DFT results

We ran DFT-HSE06 on Hf4Al3 [P6/mmm] (r2SCAN structure) and found that its vF (Fermi-surface average) is 6.47 ×10⁵ m/s.